DFT results

Task: estimate the DFT (r2SCAN) result for C54 TiSi2 [Fddd] (under -3% of biaxial strain in the (010) plane).
Answer: electronic DOS in a window of about ±0.4 eV centered on the Fermi energy 0.324 states/eV per atom

Q: What does DFT-LDA give for a Pt-for-Rh substitution in Al4RhRu3 [No. 229] (1-in-4 replacement)?
A: The electronic DOS in a window of about ±0.4 eV centered on the Fermi energy is 0.610 states/eV per atom.

Q: What does rVV10 give for a Bi-for-Pt substitution in PtSnSe4 [No. 164] (1-in-4 replacement)?
A: The electronic DOS in a window of about ±0.4 eV centered on the Fermi energy is 0.311 states/eV per atom.

Task: estimate the r²SCAN+rVV10 result for A15 Nb3Ge [Pm-3n] (remark: doubtful).
Answer: electronic DOS in a window of about ±0.4 eV centered on the Fermi energy 0.964 states/eV per atom

Q: What does RPBE give for Sn substituting for Ge (site 1 of 2) in R8 Ge [R-3] (6.25% Sn)?
A: The electronic DOS in a window of about ±0.4 eV centered on the Fermi energy is 0.164 states/eV per atom.

Task: estimate the DFT (PBEsol) result for a neutral W monovacancy (next to 4 Ta and 4 W) in W3Ta [No. 225] (supercell of 32 atoms).
Answer: electronic DOS in a window of about ±0.4 eV centered on the Fermi energy 0.528 states/eV per atom

Q: What does optB88-vdW give for AgCuIn4 [I422]?
A: The electronic DOS in a window of about ±0.4 eV centered on the Fermi energy is 0.397 states/eV per atom.

Task: estimate the DFT (PBEsol) result for ReWO6 [No. 65].
Answer: electronic DOS in a window of about ±0.4 eV centered on the Fermi energy 0.215 states/eV per atom

Task: estimate the MS2 result for a Bi-for-S substitution in PtTiS2Se2 [No. 164] (1-in-8 replacement).
Answer: electronic DOS in a window of about ±0.4 eV centered on the Fermi energy 0.311 states/eV per atom

Q: What does DFT (r2SCAN) give for a Zn-for-Hg substitution in HgAc4LiGe2 [No. 166] (1-in-4 replacement)?
A: The electronic DOS in a window of about ±0.4 eV centered on the Fermi energy is 0.782 states/eV per atom.

Q: What does DFT (PBEsol) give for Ti2TaBa3O9 [No. 65]?
A: The electronic DOS in a window of about ±0.4 eV centered on the Fermi energy is 0.189 states/eV per atom.

Task: estimate the DFT (PBE) result for Pt substituting for Au in NaAu2 [Fd-3m] (25% Pt).
Answer: electronic DOS in a window of about ±0.4 eV centered on the Fermi energy 0.289 states/eV per atom

Q: What does DFT (r2SCAN) give for Zr2CN [No. 166]?
A: The electronic DOS in a window of about ±0.4 eV centered on the Fermi energy is 0.237 states/eV per atom.

Task: estimate the DFT (PBEsol) result for RuPd [No. 12].
Answer: electronic DOS in a window of about ±0.4 eV centered on the Fermi energy 1.335 states/eV per atom, direction-averaged ω_p 5.602 eV, (ρλ)_avg over directions 6.060 10⁻¹⁶ Ω m² and ΔH_mix from the P63/mmc end members Ru and Pd 200.3 meV per atom

Task: estimate the rev-vdW-DF2 result for a Sb-for-As substitution in Al2InSrAs [No. 156] (1-in-6 replacement).
Answer: electronic DOS in a window of about ±0.4 eV centered on the Fermi energy 0.372 states/eV per atom

Q: What does DFT (PBE) give for a Cd-for-Al substitution in AlCu3 [No. 123] (1-in-8 replacement)?
A: The electronic DOS in a window of about ±0.4 eV centered on the Fermi energy is 0.296 states/eV per atom.

Task: estimate the DFT (PBEsol) result for Na2ZnTaO4 [P-6m2].
Answer: electronic DOS in a window of about ±0.4 eV centered on the Fermi energy 0.122 states/eV per atom

Q: What does LAK give for a neutral Si vacancy (site 4 of 5) in W3MoGeSi7 [Pmm2] (24-atom cell)?
A: The electronic DOS in a window of about ±0.4 eV centered on the Fermi energy is 0.319 states/eV per atom.

Q: What does DFT (PBEsol) give for Pt2ZnAg [P4/mmm]?
A: The electronic DOS in a window of about ±0.4 eV centered on the Fermi energy is 0.475 states/eV per atom.

Q: What does optB86b-vdW give for a neutral Al vacancy in Al (aluminum) (supercell of 27 atoms) (remark: doubtful: the k-mesh, or the interpolation on it, may be too coarse)?
A: The electronic DOS in a window of about ±0.4 eV centered on the Fermi energy is 0.374 states/eV per atom.

Task: estimate the DFT-LDA result for an O-for-N substitution in Zr2N [No. 136] (with 25% oxygen).
Answer: electronic DOS in a window of about ±0.4 eV centered on the Fermi energy 0.505 states/eV per atom

Task: estimate the DFT (PBEsol) result for a Ga-for-Cu substitution in AlCuRuCo [No. 119] (1-in-8 replacement).
Answer: electronic DOS in a window of about ±0.4 eV centered on the Fermi energy 0.999 states/eV per atom, spin polarisation near the Fermi level -23.03 % and largest local magnetic moment (spin contribution) 1.256 μB

Q: What does optB88-vdW give for a substitutional Si atom in α-tin (1-in-32 replacement) (remark: doubtful)?
A: The electronic DOS in a window of about ±0.4 eV centered on the Fermi energy is 0.102 states/eV per atom.

Task: estimate the PBE+D3(BJ) result for an As-for-S substitution in WNbSSe3 [No. 156] (1-in-4 replacement).
Answer: electronic DOS in a window of about ±0.4 eV centered on the Fermi energy 0.493 states/eV per atom